First-principles data

According to PBEsol, a Ti_Zr center in ZrNbRu₂ (P4/mmm) (1 in every 8 substituted) has a ΔE_sub of -0.14 eV. At the HSE06 level, YHf₅In₈ (P4/mbm) (two solute atoms far from each other) (remark: doubtful: it includes the strain energy of another functional's geometry) shows a pair interaction energy E_int (negative values indicate attraction) of 0.012 eV. According to PBEsol, an As_Bi center in Ba₂SrNBi (P2/m) (1 in every 6 substituted) has a lattice parameter a of 5.182 Å, a b-axis lattice constant of 5.436 Å, a unit-cell edge length c of 5.454 Å, a mean dopant-site bond length (CN = 12) of 3.753 Å and a ΔV/V (per-atom volumes) of -1.312 %. At the PBEsol level, a Ca₃Pd₂Ga₃Ge(101̄0) slab (P6̄2m) (12.6 Å thick) shows a surface energy per unit area of 1.03 J/m^2. According to PBEsol, Sc₃MgO (Pm3̄m) has an atomic volume of 17.5 Å3/atom. At the r²SCAN level, a Sc₄NiCu₂Ga(112̄0) slab (R3̄m) (11.4 Å thick) shows a surface energy per unit area of 1.39 J/m^2. Experiment gives undoped ZnSnP2 (I-42d) a band gap of 1.45 eV (298 K). At the PBEsol level, Ni substituting for Sn in chalcopyrite ZnSnP2 (I-42d) (1 in 10) shows a theoretical widest band gap in the vicinity of the Fermi level of 0.493 eV and a theoretical occupied-unoccupied gap of 0.000 eV. According to vdW-DF2, VTaNbC3 (I4mm) has a mean density of states in a window of roughly ±0.2 eV centred on EF of 0.432 states/eV per atom. At the HSE12s level, a LiCl(101̄0) slab (P6₃/mmc) (12.3 Å thick) (remark: doubtful: it includes the strain energy of another functional's geometry) shows a surface energy per unit area of 0.26 J/m^2. According to PBEsol, Ti4AlGeN2 (P-6m2) has a mean density of states in a window of roughly ±0.2 eV centred on EF of 0.448 states/eV per atom, a Voigt–Reuss–Hill shear modulus of 115.6 GPa, an E_Hill of 284.0 GPa, an elastic tensor component C11 of 307.3 GPa, an elastic tensor component C12 of 94.27 GPa and an elastic tensor component C13 of 112.9 GPa. According to r²SCAN, Nb₄W₃ (R3̄m) has a lattice parameter a of 4.577 Å, a unit-cell edge length c of 19.56 Å, a density of 12.96 g/cm^3, a mean nearest-neighbour distance of 2.778 Å and a shortest interatomic distance of 2.759 Å. At the PBEsol level, a Mn_Ge center in Fe₁₃Ge₃ (Pm3̄m) (1 in every 6 substituted) shows a lattice parameter a of 5.618 Å, a mean dopant-site bond length (CN = 8) of 2.398 Å and a ΔV/V (per-atom volumes) of -0.471 %. According to r²SCAN, a Cu_Cr center in WCrMn₄ (F4̄3m) (1 in every 4 substituted) (remark: doubtful: the cell isn't fully relaxed) has a ΔE_sub of -0.66 eV. At the r²SCAN level, a SrIr₂Si₂(1 0 0) slab (I4/mmm) (12.3 Å thick) shows a mean nearest-neighbour distance of 2.509 Å, a film thickness t from the outermost nuclear positions of 11.17 Å and a shortest interatomic distance of 2.277 Å. According to PET-MAD-S 1.6 (machine-learned potential), a Ca₃Pd₂Au(1 1 0) slab (P4/mmm) (4.9 Å thick) has a surface energy per unit area of 0.71 J/m^2. According to r²SCAN+SOC, a neutral Ir_Nb center (site 1 of 2) in Nb₂Mo₄IrAl (Pm) (32-atom cell, chemical potentials of the pure elements) (remark: doubtful: it includes the strain energy of another functional's geometry) has a defect formation energy of -0.14 eV. According to PBEsol, a S_Te center (site 1 of 2) in Sc₈Bi₃AsTe₄ (R3̄m) (1 in every 8 substituted) has a mean density of states in a window of roughly ±0.4 eV centred on EF of 0.517 states/eV per atom. According to PBEsol, LaAlGe (P6₃/mmc) (remark: doubtful) has a mean density of states in a window of roughly ±0.4 eV centred on EF of 0.348 states/eV per atom. According to PBEsol, Co₂Ni₂CuRu₂ (Pm) has a mean Cu–neighbor distance (12 nearest neighbors) of 2.563 Å and a mean Ru–neighbor distance (12 nearest neighbors) of 2.554 Å. At the HSE06 level, Sr₂InAu₃Sn₄ (P4̄m2) shows a mean density of states in a window of roughly ±0.4 eV centred on EF of 0.227 states/eV per atom. At the r²SCAN level, Fr₂PdSb (Amm2) shows an atomic volume of 43.7 Å3/atom. According to PBEsol, YScCu (P4/nmm) has an atomic volume of 21.8 Å3/atom. According to r²SCAN, a CoCuAl₂(1 1 0) slab (Fm3̄m) (8.2 Å thick) has a mean nearest-neighbour distance of 2.447 Å, a film thickness t from the outermost nuclear positions of 6.277 Å and a shortest interatomic distance of 2.384 Å. At the AM05 level, a Mg₂Au₂Ag₃(1 0 0) slab (C2/m) (8.8 Å thick) shows an E_vac − EF of 3.15 eV.